First-principles data

With HSE06, we obtain for Sc2S2Te (Immm) an electron effective mass of 0.62 electron masses.
With GGA-PBEsol, we obtain for hexagonal Sr-Ag-Sn compound SrAg2Sn3 (No. 191) (lattice parameters set to SrAg2Al3 values) a bulk modulus of 167 GPa.
With LDA, we obtain for rhombohedral strontium indium cadmium chloride SrIn2CdCl6 (No. 146) (remark: doubtful: it relaxed to a cell whose proportions differ from the given one's by over 8%) a volume of 27.5 Å³ per atom.
Calculations on monoclinic Sr-Pd-Ag compound Sr2Pd2Ag (No. 15) with r²SCAN yield a bulk modulus of 55 GPa.
Calculations on monoclinic yttrium indium aluminum oxide YInAl2O6 (No. 8) with GGA-PBEsol yield a volume of 11.3 Å³ per atom.
With mBEEF, we obtain for tetragonal Hf-Ir-Al compound HfIr5Al4 (No. 123) a volume of 13.8 Å³ per atom.
Calculations on orthorhombic tantalum vanadium oxide TaVO5 (No. 26) (+3% isotropic strain within the (001) plane) with GGA-PBEsol (remark: doubtful) yield a hole mass (harmonic mean over directions) of 5.556 m_e.
Calculations on hexagonal Ti-Ta-Cu compound Ti2TaCu6 (No. 191) (at 4.5 GPa) with GGA-PBEsol yield a density of states within about 0.2 eV of the Fermi level of 0.481 states/eV per atom.